With hybrid DFT (HSE06), we obtain for a neutral N vacancy defect (4-fold site) in Li4Ca3Si2N6 (C2/m, No. 12) (30 atoms per supercell, pure elements as reference) (remark: doubtful: it includes the strain energy of another functional's geometry) an energy of formation of 4.6 eV.
Calculations on Zr3Se2 (Fmmm, No. 69) with DFT-PBEsol yield a density of states within about 0.4 eV of the Fermi energy of 0.580 states/eV per atom.
Calculations on Cu2ZrSSeTe (001) (C2/m, No. 12) (7.0 Å thick film) with hybrid DFT (HSE06) yield a surface energy per unit area of 0.3 J/m².
Calculations on the (10-10) surface of HfTaN2 (P-3m1) (7.7 Å film) with hybrid DFT (HSE06) yield a density of states within about 0.2 eV of the Fermi energy of 0.414 states/eV per atom.
Calculations on the neutral Zr self-interstitial in Zr3V2Ge3 (P63/mcm, No. 193) (32-atom simulation cell) with r2SCAN+D3(BJ)-ATM yield a density of states within about 0.4 eV of the Fermi energy of 0.562 states/eV per atom.
Calculations on Y6In2CO (Fm-3m, No. 225) with hybrid DFT (HSE06) yield a density of states within about 0.4 eV of the Fermi energy of 0.365 states/eV per atom.
With DFT (r2SCAN), we obtain for ordered Cd0.5Zn0.5O (Cm, No. 8) a unit cell dimension a of 22.77 Å, a b-axis length of 3.381 Å and a c of 5.974 Å.
Calculations on Y replacing Sc in Sc2ZnAl (P4/mmm, No. 123) (25% Y-doped) with DFT (r2SCAN) yield a unit cell dimension a of 3.397 Å, a c of 6.898 Å, an average distance from the dopant site to its 14 nearest neighbors of 3.195 Å and an atomic volume change ΔΩ/Ω0 of 5.220 %.